Simulation summary

Calculations on SnGe3Te4 in Pm-3m with PW91 (remark: doubtful: it includes the strain energy of another functional's geometry) yield an energy of mixing from SnTe and GeTe in the Fm-3m structure of 26.16 meV/atom.